interstitial fluorine in amorphous gallium zinc oxide (Ga:Zn = 2:1), site where it relaxes to a fluoride ion in the -1 charge state, F coordinated to Ga (1.92 Å) and Zn (2.10 Å), Fermi level at the CBM, relative to ½F2 by DD-PBE0 (remark: a learned potential made the glass; not checked against measurements; one site in one model) => formation energy (charge -1) -4.27 eV
tellurantimony (antimony(III) telluride), chromium interstitial by r2SCAN+rVV10 with HSE06 band edges (remark: a lower state may be missing; a further charge may be stable; this method missed its lab check) => highest stable charge 1 e, lowest stable charge 0.00 e
bare Rh(111), adsorbed product of the step SiH3* → SiH2* + H* (earlier: SiH4 dissociates at its bond to H), coverage 1.01 per nm² by r2SCAN on r2SCAN+rVV10 geometries (remark: two H had left the Si atom beforehand, which the equation doesn't show; the product may have lower forms) => work function with the adsorbate 5.14 eV
bare Ir(111) surface, C atom (in C14H17Ru; bonded to H, 2 C and Ru; one of 4 alike) of reacted Ru(EtCp)2 (split into C14H17Ru (on Ir) and H (on Ir)), adsorbed at an areal density of 0.98/nm² by r2SCAN+rVV10 (remark: other products may be lower) => bond length C-H 1.08 Å, bond length C-C 1.43 Å, bond length C-Ru 2.19 Å, height above the adsorbate-free surface's top heavy atom 4.1 Å
tetragonal zirconium dioxide, zirconium-site carbon by r2SCAN with HSE06 band edges (remark: an unsure finite-size correction; such peaks were too low in GaN) => emission peak if radiative (hole capture at charge -4) 3.04 eV
Ru(0001)-(1×1)-H with H in all fcc hollows, C atom (in C6H12; bonded to 3 H and C; one of 2 alike) of reacted 3-hexyne (turned into C6H11 (with H from the slab, on H and Ru)), adsorbed at an areal density of 0.99/nm² by PBEsol ΔSCF on r2SCAN+rVV10 geometries (remark: not checked against measurements; other products may be lower) => core-level C 1s binding-energy shift (relative to C bonded to 3 H and C in gaseous hexyne, after adding the adsorbate-free surface's work function) -1.30 eV
a single Si adatom on bare NiSi(010), in the setting Pnma, whose b is the shortest axis by transition-state theory on RPBE with r2SCAN+rVV10's prefactor (remark: the same calculation in r2SCAN+rVV10 missed its lab check on barriers; the thin slab distorts; the surface is metastable, as it has a lower form) => rate per path of hopping in the second easiest direction (25 °C) 2.3e-08 s⁻¹, rate per path of hopping in the second easiest direction (100 °C) 0.00031 s⁻¹, rate per path of hopping in the second easiest direction (250 °C) 16 s⁻¹, rate per path of hopping in the second easiest direction (400 °C) 6400 s⁻¹
Mg-Hf co-doped wurtzite GaN with 8.33% Mg and 8.33% Hf on the cation sites, stress-free, single Ga40Mg4Hf4N48 special quasirandom structure, collective polarization reversal through the hexagonal-BN-like intermediate by PBEsol (remark: not checked against measurements) => switching barrier 322.4 meV per formula unit, energy of the reversed state relative to the start, with the dopants left in place 3.2 meV per formula unit, spontaneous polarization (half the charge switched along c) 126.4 μC/cm²
SiHCl3 on a-Si3N4 with 4.3 NH2 and 4.3 NH per nm², adsorbed as the whole molecule, 0.86 per square nanometre by r2SCAN+rVV10 (remark: one small patch, and a learned potential made the glass; the surface is metastable, as it has a lower form) => net Bader charge on the adsorbate -0.05 e, vacuum level shift on adsorption 1.10 eV
gaseous InH2(OiPr)⁺, doublet, cation of: dihydrido(isopropoxo)indium by ωB97X-D3(BJ) => In-H distance (center to ligand) 1.674 Å, In-O distance 2.234 Å, H-In-H angle 159 degrees, H-In-O angle 101 degrees
a-GaZnO (Ga:Zn = 1:1), O atom (bonded to 1 Ga and 3 Zn at 1.93 to 2.06 Å), non-defective cell, melt-quench realization 2 by r2SCAN with semicore states (remark: such values missed their lab check; a learned potential made the glass) => quadrupole coupling C_Q of ¹⁷O 2.23 MHz
α-cristobalite SiO2(101) with 2.4 OSiMe3 and 2.4 OH per nm², surface Si atom (bonded to O and 2 C, and to O of the adsorbate; 1.2 Å below the adsorbate-free surface's top heavy atom) beside reacted O2 (turned into CH3O2 (with CH3 from the slab, on Si)), coverage 0.61 per nm² by r2SCAN on r2SCAN+rVV10 geometries (remark: one of several forms of this termination; other products may be lower) => Bader charge of Si (ground state) 3.00 e, Bader charge of Si (with the core hole, counting its charge) 2.52 e
amorphous InGaZnO4 with one O atom replaced by N, original O-site coordination: 1 Ga + 3 In at 2.02, 2.11, 2.16 and 2.29 Å, respectively by DD-PBE0 (remark: a learned potential made the glass; not checked against measurements, and a related check on crystals missed; a single hole may be bound too weakly; one site in one model; includes a lasting rearrangement of the glass) => transition level below conduction band (+1/0) 1.16 eV, transition level above valence band (+1/0) 2.44 eV
N_O defect in a-In-Zn-O (In/Zn = 1/3), at the oxygen position bound to zinc at 1.95, 1.98 and 2.01 Å and to indium at 2.22 Å before defect formation by DD-PBE0 (remark: a learned potential made the glass; not checked against measurements, and a related check on crystals missed; a single hole may be bound too weakly; one site in one model) => transition level below conduction band (+1/0) 1.26 eV, transition level below conduction band (0/-1) 1.44 eV, transition level above valence band (+1/0) 1.42 eV, transition level above valence band (0/-1) 1.24 eV
gas-phase reaction BaH2 → BaH + H by CCSD(T)//PBE0-D3(BJ) (remark: not checked against measurements) => bond dissociation enthalpy at 298 K 236.8 kJ/mol
substitutional N at the O site in a-InGaZnO with In:Ga:Zn = 1:4:1, charge +1, as N bonded to an O, with O bonded to Ga at 1.83 Å, Ga at 2.05 Å, and N bonded to Ga at 1.87 Å, Ga at 2.07 Å, In at 2.18 Å by r2SCAN (remark: a learned potential made the glass) => O-N bond length 1.512 Å, highest harmonic wavenumber of the defect's atoms, with the host held 823 cm-1, Bader charge of that O -0.93 e, Bader charge of that N -0.90 e
Si4O5N2 in non-crystalline form, reaction Si-N + HF → Si-F + H-N of one molecule with one Si-N bond, at the saddle point, single site chosen for low TS energy (bond length 1.62 Å, attacked Si bound to 3 N and 1 O, leaving N bound to 2 Si at 142° to the reacting bond) by r2SCAN+rVV10 (remark: a learned potential made the glass; the highest of 3 saddles; the attacked bond doesn't fully break; a higher saddle may lie on the way) => distance from the attacked Si to the leaving N 1.68 Å, distance from the attacked Si to the molecule's F 2.97 Å, distance from the molecule's F to the transferred H 1.22 Å, distance from the leaving N to the transferred H 1.23 Å
the gas-phase ligand exchange Rh(CH2CHCH2)3 + BH3 → RhH(CH2CHCH2)2 + BH2CH2CHCH2 by PBE0-D3(BJ)//ωB97X-D3(BJ) (remark: not checked against measurements; a lower saddle may exist) => transition-state enthalpy at 298 K (relative to the separated reactants, singlet path, step 1 of 2) -1.9 kJ/mol
gaseous NiCpF⁺, doublet, cation of: (cyclopentadienyl)fluoronickel by ωB97X-D3(BJ) => Hirshfeld charge on the Ni atom 0.52 e, Hirshfeld charge on the cyclopentadienyl ligand 0.72 e, Hirshfeld charge on the F atom -0.24 e, Hirshfeld spin population on the Ni atom 1.18, Hirshfeld spin population on the cyclopentadienyl ligand -0.33, Hirshfeld spin population on the F atom 0.14
zincblende aluminum antimonide, aluminum-site beryllium, in the q = -1 charge state by PBEsol => distance from Be to Sb (the 4 nearest Sb) 2.48 Å, stretching force constant between Be and Sb (the 4 nearest Sb) 3.6 eV/Å²
single Mo adatom on Mo(110) with Si preadsorbed at 14.3 × 10¹⁴ atoms/cm², supercell area of 1.12 nm² by RPBE//rev-vdW-DF2 (remark: the same calculation in rev-vdW-DF2 missed its lab check on clean surfaces; the surface itself rearranges) => formation energy (against Mo(s)) 0.01 eV, change in adsorption energy from the clean surface (positive if weaker) -0.99 eV
complex of Ta(C2H5)Br4 with Al(C2H5)2Br formed when TaBr5 and Al(C2H5)3 exchange ligands in the gas phase, singlet spin state by ωB97M-V//ωB97X-D3(BJ) (remark: not checked against measurements) => enthalpy at 298 K relative to the separated reactants -132.6 kJ/mol
tetragonal (P42/nmc) Hf0.5Zr0.5O2:Mg with Mg at a cation-site fraction of 6.25% and compensating V_O at an O-site fraction of 3.12%, in-plane cell vectors of the polar phase's (111) plane scaled by 0% biaxial strain, own orientation of lowest energy, one special quasi-random Hf15Zr15Mg2O62 cell by r2SCAN+rVV10 (remark: the tetragonal cell is distorted, and is tetragonal only on average) => volume per cation site 33.04 Å³, mean in-plane stress (positive if tensile) -0.3 GPa
the gas-phase reaction ZrF2Cl2 → ZrF2Cl + Cl by a collision-limit estimate on ωB97M(2)//PBE0-D3(BJ) (remark: not checked against measurements) => log10 of an upper bound on the high-pressure rate constant in s⁻¹ (200 °C) -36.5, log10 of an upper bound on the high-pressure rate constant in s⁻¹ (300 °C) -27.2, log10 of an upper bound on the high-pressure rate constant in s⁻¹ (400 °C) -20.6
bixbyite indium(III) oxide (space group Ia-3), indium-site platinum, In site with S6 symmetry, charge state +1, free-carrier scattering neglected, defect concentration 1 × 10²⁰ cm⁻³ by r2SCAN + T-matrix and Boltzmann transport (remark: this method missed its lab check on dopants that give free carriers; the defect's scattering is probably a little low) => mean phonon-defect scattering rate from the force-constant change alone (0.5 THz) 0.018 ns⁻¹, mean phonon-defect scattering rate from the force-constant change alone (1 THz) 0.24 ns⁻¹, mean phonon-defect scattering rate from the force-constant change alone (1.5 THz) 1.1 ns⁻¹, mean phonon-defect scattering rate from the force-constant change alone (2 THz) 3.2 ns⁻¹, mean phonon-defect scattering rate from the force-constant change alone (3 THz) 21 ns⁻¹, mean phonon-defect scattering rate from the force-constant change alone (4 THz) 33 ns⁻¹
V_O in amorphous In-Ga-Zn-O (In:Ga:Zn = 2:1:2 at. ratio), N = 161 atoms, sample 7, E_F − E_CBM = 0, with respect to ½O2 by r2SCAN (remark: a learned potential made the glass; not checked against measurements) => formation energy at the most stable site (charge 0) 2.43 eV
CsCl-type RuAl Σ3 (112)[1-10] symmetric tilt boundary with W replacing Ru, with 2.29 solute atoms per square nanometre by LAK + Landauer transport (remark: the same calculation in r2SCAN missed its lab check on pure metals' clean boundaries; may not be converged) => specific resistance added to the clean boundary's 0.339 fΩ m², specific resistance 1.04 fΩ m², mean electron reflection probability 58.6 %, Landauer conductance per area 0.5654 ×10¹⁵ S/m²
Al(CH3CH(CH2)CH3)(Me-amd) adsorbed on Al/Ni-terminated NiAl(110), Me-amd: N,N'-dimethylacetamidinate by rev-vdW-DF2 => longest C-N bond length within the adsorbate 1.47 Å
a-GaZnO (Ga:Zn = 1:5), O atom (bonded to 4 Zn; 3.66 Å from the defect) at an O vacancy holding one H (charge -1; as H on metal; the missing O was bonded to 4 Zn; nearest metals Zn at 1.4 Å, Zn at 1.6 Å, Zn at 1.8 Å, Zn at 2.2 Å and Zn at 3.6 Å) by HSE06 on r2SCAN geometries (remark: such values missed their lab check; a learned potential made the glass; metals trap two of the electrons, and in HSE06 such forms are almost never as stable as charge +1) => quadrupole coupling C_Q of ¹⁷O -3.15 MHz
gas-phase dissociative electron attachment e⁻ + MoO2(acac)2 → MoO(acac)2⁻ + O, acac: acetylacetonato by B2GP-PLYP-D3(BJ)//ωB97X-D3(BJ) (remark: not checked against measurements; a ground state's spin is unsure) => thermochemical threshold energy at 0 K 5.25 eV
AlF-covered W(110), supercell area of 1.14 nm² by optB88-vdW//rev-vdW-DF2 (remark: not checked against measurements) => mean adsorption energy per adsorbate (negative if bound) (0.9 per nm²) -2.57 eV, mean adsorption energy per adsorbate (negative if bound) (7.0 per nm²) -2.96 eV, mean adsorption energy per adsorbate (negative if bound) (8.8 per nm²) -2.91 eV, mean adsorption energy per adsorbate (negative if bound) (10.5 per nm²) -2.91 eV, mean adsorption energy per adsorbate (negative if bound) (11.4 per nm²) -2.86 eV, mean adsorption energy per adsorbate (negative if bound) (12.3 per nm²) -2.82 eV
hydroxylated wurtzite ZnO(0001) with 5.6 bridging OH/nm², reaction O-InMe2* + H2O → O-InMe(OH)* + CH4 (co-reactant's ligand exchange; following O-H* + InMe3 → O-InMe2* + CH4; the grafted In is bonded to one O and one OH of the surface), 1.08 nm² supercell by transition-state theory on RPBE//r2SCAN+rVV10 (remark: r2SCAN+rVV10 missed its lab check on barriers; the polar slab has an unscreened field) => log10 of the rate of crossing the barrier in s⁻¹ (from the gas at 1 Torr, per free site, 200 °C) -3.0, log10 of the rate of crossing the barrier in s⁻¹ (from the gas at 1 Torr, per free site, 300 °C) -2.3, log10 of the rate of crossing the barrier in s⁻¹ (from the gas at 1 Torr, per free site, 400 °C) -1.8, log10 of the rate constant of crossing the barrier in s⁻¹ (from the adsorbed state, 100 °C) -0.5, log10 of the rate constant of crossing the barrier in s⁻¹ (from the adsorbed state, 200 °C) 2.2, log10 of the rate constant of crossing the barrier in s⁻¹ (from the adsorbed state, 300 °C) 4.0